Calculated properties

Within r²SCAN, Mg$_3$ZnO$_4$ (Cm) (remark: signs depend on the cell's orientation) is found to have a nonlinear optical coefficient d$_{31}$ of 1.88 pm/V, a nonlinear optical coefficient d$_{11}$ of 1.53 pm/V, a nonlinear optical coefficient d$_{33}$ of -1.34 pm/V, a nonlinear optical coefficient d$_{12}$ of -1.22 pm/V, a nonlinear optical coefficient d$_{13}$ of 0.55 pm/V and a nonlinear optical coefficient d$_{32}$ of -0.15 pm/V.

P-type carriers in paradamite (Zn$_2$(AsO$_4$)(OH)) was studied in HSE06 + SOC, where its S at carrier concentration 1e+18 cm⁻³ and T = 300 K equals 726 uV/K, its S at carrier concentration 1e+19 cm⁻³ and T = 300 K equals 527 uV/K, its S at carrier concentration 1e+20 cm⁻³ and T = 300 K equals 330 uV/K and its S at carrier concentration 1e+21 cm⁻³ and T = 300 K equals 143 uV/K.

Li$_2$VSiO$_5$ (lithium vanadyl silicate) (P4/nmm) was studied in HSE, where its ε$_∞$ equals 3.19, its refr. index equals 1.78, its birefringence Δn equals 0.044, its reflectivity below the band gap equals 0.079 and its electronic polarizability equals 9.01 Å³ per formula unit.

LaCr(PO$_4$)$_2$ (P$\bar{3}$) was studied in r2SCAN+U, where its largest phonon frequency in the Brillouin zone equals 1185 1/cm, its maximum ω$_{LO}$(Γ) equals 1152 1/cm, its DOS-weighted average phonon frequency ω$_{av}$ equals 488 1/cm, its Debye temp. (from avg. phonon frequency) equals 936 K, its width of the widest forbidden frequency range between phonon bands equals 344 1/cm and its zero-point energy equals 90.8 meV atom⁻¹.

P-type carriers in SmBi$_2$O$_4$I (P4/mmm) was studied in r2SCAN + SOC, where its S at carrier concentration 1e+18 cm⁻³ and T = 600 K equals 688 uV/K, its S at carrier concentration 1e+19 cm⁻³ and T = 600 K equals 489 uV/K, its S at carrier concentration 1e+20 cm⁻³ and T = 600 K equals 292 uV/K and its S at carrier concentration 1e+21 cm⁻³ and T = 600 K equals 112 uV/K.

In2SiTe (I-42d) was studied in HSE06 + SOC, where its undoped Seebeck coefficient at 600 K in the density-of-states scattering model equals -829 uV/K and its undoped Seebeck coefficient at 900 K in the density-of-states scattering model equals -552 uV/K.

Nd4Si2O7Se3 (I41/amd) was studied in r²SCAN, where its vib. free energy (50 K) equals 62 meV atom⁻¹, its vib. free energy (100 K) equals 60 meV atom⁻¹, its vib. free energy (200 K) equals 46 meV atom⁻¹, its vib. free energy (298 K) equals 25 meV atom⁻¹, its vib. free energy (600 K) equals -77 meV atom⁻¹ and its vib. free energy (1000 K) equals -268 meV atom⁻¹.

RbY(SeO$_3$)$_2$ (Pnma) was studied in r²SCAN, where its rms vibrational amplitude of rubidium along a single axis at T = 0 K equals 0.051 Å, its rms vibrational amplitude of yttrium along a single axis at T = 0 K equals 0.039 Å, its rms vibrational amplitude of selenium along a single axis at T = 0 K equals 0.044 Å and its rms vibrational amplitude of oxygen along a single axis at T = 0 K equals 0.068 Å.